When MgAgSc2 (Cmcm) is calculated with GGA-PBEsol, the enthalpy of formation is -0.2 eV per atom.
We ran r²SCAN on Sn4SPoTe2 (Fmm2) and found that its enthalpy of formation is -0.2 eV per atom.
When Hf2YC3 (P-3m1) is calculated with GGA-PBEsol, the enthalpy of formation is -0.7 eV per atom.
We ran AM05 on YAsTe (Pnma) (remark: doubtful: it includes the strain energy of another functional's geometry) and found that its enthalpy of formation is -1.2 eV per atom.
We ran GGA-PBEsol on ZrRb2I3Br3 (R-3m) (superlattice period 2 + 2) and found that its enthalpy of formation is -1.6 eV per atom.
When Mo2Fe3Co2Ni3 (Pc) (2 + 2 superlattice) is calculated with r²SCAN (remark: doubtful: it relaxed to a cell whose proportions differ from the given one's by over 8%), the enthalpy of formation is 0.1 eV per atom.
We ran optB88-vdW on SrNiPdGaSi (P4/nmm) (1 + 1 superlattice) (remark: doubtful: it includes the strain energy of another functional's geometry) and found that its enthalpy of formation is -0.7 eV per atom.
We ran GGA-PBEsol on SnCdCuAgSe2S2 (P-4) (superlattice period 2 + 2) and found that its enthalpy of formation is -0.3 eV per atom.
When Sr2Y2O4IBr (P4mm) (2 + 2 superlattice) is calculated with vdW-DF2 (remark: doubtful: it includes the strain energy of another functional's geometry), the enthalpy of formation is -3.2 eV per atom.
When Li2GeTe3 (Imm2) is calculated with TM (remark: doubtful: it includes the strain energy of another functional's geometry), the enthalpy of formation is -0.5 eV per atom.
When Ag2BaSbAs (I4mm) (superlattice period 1 + 1) is calculated with HSE (remark: doubtful: it includes the strain energy of another functional's geometry), the enthalpy of formation is -0.6 eV per atom.
We ran GGA-PBEsol on Al2CrMnV4 (P-4m2) (superlattice period 1 + 1) and found that its enthalpy of formation is -0.2 eV per atom.